First-principles data

[HSEsol] Mg4SnSiO8 in F-43m: theoretical smallest direct gap = 4.882 eV
[DFT-PBE] wurtzite ZnO in P63mc, +0.5% uniaxial strain along [11-20]: theoretical smallest direct gap = 0.727 eV [measured: unstrained ZnO (hexagonal, P63mc): band gap 3.35 eV]
[GW (G0W0 from PBEsol)] γ-copper(I) iodide in F-43m, -1.5% biaxial strain in the (111) plane: theoretical smallest direct gap = 2.167 eV [measured: unstrained CuI (sphalerite, F-43m): band gap 2.95 eV (298 K, direct)]
[DFT-HSE06] ZrTiSnSe6, sheet, +1.2% biaxial strain in its plane: theoretical smallest direct gap = 1.385 eV
[DFT-PBE] ferroelectric orthorhombic hafnium oxide, +4.5% shear strain between [100] and [010]: theoretical smallest direct gap = 4.591 eV [measured: unstrained HfO2 (phase not stated): smallest direct gap 5.9 eV]
[GW (G0W0 from PBE)] InAl2PAs2 in Imm2, +2.4% biaxial strain in the (010) plane: theoretical smallest direct gap = 1.655 eV
[B3LYP] Cd2HgS3 in P3m1: theoretical smallest direct gap = 1.572 eV
[HSE06@PBE] In8Se5S3 in P3m1: theoretical smallest direct gap = 0.969 eV
[DFT-PBE] magnesium oxide in Fm-3m, at 4.5 GPa: theoretical smallest direct gap = 4.750 eV [measured: MgO (rocksalt, Fm-3m) at ambient pressure: band gap 7.77 eV (300 K)]
[HSE06@PBE] cinnabar-type mercury telluride: theoretical smallest direct gap = 0.911 eV [measured: HgTe (zincblende, F-43m): band gap 0.0 eV (298 K, zero-gap, direct)]
[DFT-r2SCAN] TiTeO4 in Cmmm: theoretical smallest direct gap = 1.077 eV
[GW (G0W0 from PBE)] Y2ScAlO6 in P-6m2: theoretical smallest direct gap = 5.468 eV
[DFT-PBEsol] SrAl2PbO6 in R32, at 12 GPa (remark: doubtful: the gap is so narrow that the bands may be crossed or inverted): theoretical smallest direct gap = 0.097 eV
[DFT-PBE] Na6AsPSe8 in P-4, +1.5% biaxial strain in the (001) plane: theoretical smallest direct gap = 0.755 eV
[vdW-DF-cx] Na2NiO2 in Immm: theoretical smallest direct gap = 0.931 eV
[rev-vdW-DF2] AlB5N6 in P-62m: theoretical smallest direct gap = 3.773 eV
[GW (G0W0 from PBE)] ScTlS2 in P63/mmc: theoretical smallest direct gap = 2.931 eV
[DFT-PBEsol] Rb4HgP2 in R-3m: theoretical smallest direct gap = 0.936 eV
[GW (G0W0 from PBE)] cubic rubidium selenide, at 2 GPa: theoretical smallest direct gap = 3.959 eV
[r²SCAN+rVV10] Sc2InGaN4 in Cmmm: theoretical smallest direct gap = 1.062 eV
[HSE06@PBE] Mg6CdZnO8 in P4/mmm, -0.75% biaxial strain in the (001) plane: theoretical smallest direct gap = 4.518 eV
[DFT-HSE06] K2LiSbI6 in Fm-3m: theoretical smallest direct gap = 2.757 eV
[DFT-PBE] Hf2TiS6, 2D slab: theoretical smallest direct gap = 0.566 eV
[DFT-PBE] cubic rubidium cadmium fluoride: theoretical smallest direct gap = 4.398 eV